low-density a-InGaZnO4 model with ρ = 5.53 g·cm⁻³, In atom (bonded to 5 O; 3.95 Å from the defect) at an O vacancy (charge +2; the missing O was bonded to 1 In, 1 Ga and 1 Zn; nearest metals Ga at 1.8 Å, Zn at 1.8 Å, In at 2.2 Å, Zn at 2.8 Å and Zn at 3.3 Å) / HSE06 on r²SCAN geometries (remark: such values missed their lab check, which had only other elements; a learned potential made the glass; the sign means little, as η is near 1) / quadrupole coupling C_Q of ¹¹⁵In: 283 MHz
AlN (P63mc), ordered alloy with Ga on 1 of 6 Al sites, wurtzite structure, neutral Al5GaN6 cell of symmetry P31m, in shear on (10-10) along [-12-10], other stresses relaxed / RPBE (remark: not checked against measurements; earlier instabilities weren't tested) / ideal shear strength (first peak of the true stress): 18.4 GPa / engineering shear strain at the peak stress: 24.5 % / change in the ideal shear strength from the pure host's: 2.4 %